ωB97X-D3(BJ) predicts that gaseous LaCp2(SH)⁻ (doublet, anion of: bis(cyclopentadienyl)(sulfanyl)lanthanum) has a distance from the La centre to the nearest ligand C atom of 2.777 Å, a longest La–C distance from the central atom to a ligand of 2.840 Å, a La-S internuclear distance of 2.800 Å, a Cnt–La–Cnt angle (Cnt = cyclopentadienyl centroid) of 127 degrees, a minimum cyclopentadienyl–lanthanum–sulfur angle of 105 degrees and a ∠(Cp–La–S)_max of 109 degrees.
ωB97X-D3(BJ) predicts that gaseous LaEt3⁺ (doublet, cation of: triethyllanthanum) has a distance from the La centre to the nearest ligand C atom of 2.399 Å, a longest La–C distance from the central atom to a ligand of 2.882 Å, a narrowest C–La–C angle of 107 degrees and a θ_max(C–La–C) of 108 degrees.